DFT results

Compound; Symmetry; Case; Method; Remark; Result
rhombohedral F6 Ge1 Tl2; #166; -; DFT-r2SCAN; -; volume per atom 16.7 Å^3/atom
Zr2TiN3; I4/mmm; dilute O solute; DFT-r2SCAN; -; "ΔH_sol(O on N site) -4.55 eV; heat of solution of oxygen on the nitrogen sublattice at the solubility limit 0.57 eV; ΔV per O-for-N substitution 0.1 Å^3"
Ca4ThGe3; P-31m; (10-11) surface; DFT-r2SCAN; -; E_vac − EF 3.08 eV
hexagonal C8 Pt1 Ru2 W9; #187; -; DFT-r2SCAN; -; volume per atom 11.3 Å^3/atom
rhombohedral B6 O12 U1; #148; -; DFT-r2SCAN; -; "Wulff-shape surface energy Σγ_hkl A_hkl/ΣA_hkl 0.42 J m⁻²; surface area fraction of the dominant form on the equilibrium crystal shape 52 %; equilibrium crystal shape (ECS) flatness 1.16; particle elongation (Gibbs–Wulff construction) 1; sphericity (Wulff construction) 0.90; E_f of a 5 nm nanoparticle -2.590 eV per atom"
monoclinic Mg1 O6 Pd1 Y2; #14; neutral missing O atom (VO), at the O-rich extreme; DFT-r2SCAN; -; energy of formation 3.09 eV
rhombohedral As2 Sr6 Te5 Yb2; #166; -; DFT-HSE06; -; calculated energy band gap 1.64 eV
trigonal Fe8 Ga1; #164; (112̄0) slab; DFT-r2SCAN; -; E_vac − EF 4.76 eV
triclinic As1 Cd2 Ge1 P3 Si1; #1; -; DFT-r2SCAN; -; magnetic moment per atom 0.00 μ_B/atom
rhombohedral Pd2 Pt1 Rh4; #166; (0001) slab; RPBE; on (0001), next to Pd; "RPBE energy barrier for dissociative chemisorption of H₂(g) 0.28 eV; RPBE transition-state energy for H₂ dissociation 0.28 eV; DFT-RPBE energy of side-by-side H₂ dissociation products -0.37 eV"
hexagonal Cs1 Hf1 N4 Re1; #173; -; r²SCAN+rVV10; -; heat of formation -0.81 eV per atom
Cd2BeTe3; P21/c; -; derived from a search for surface states (r²SCAN+rVV10); may differ on a face or cut of like energy; semi-local surface gap normalised to the bulk value, Eg,surf/Eg,bulk 100 %
tetragonal F1 P1 Sr1 Zn1; #129; -; DFT-r2SCAN; -; heat of formation -2.13 eV per atom
monoclinic Bi2 O6 W1; #12; -; r²SCAN+rVV10; -; calculated energy band gap 2.35 eV
cubic As8 Ga7 In1; #216; -; r²SCAN+rVV10; -; heat of formation -0.42 eV per atom
cubic Pb1 S2; #205; -; DFT-HSE06; -; calculated energy band gap 1.44 eV